DFT results

At the r2SCAN+rVV10 level, the etch step *SbH + HCl(g) → Cl (on 1 Ga) + *SbH-H (HCl splitting its H-Cl bond; once the site has reacted with 1 HCl) on pristine GaSb(110) (1.58 nm² surface cell) shows a length of the new antimony–hydrogen bond in the reaction product of 1.75 Å.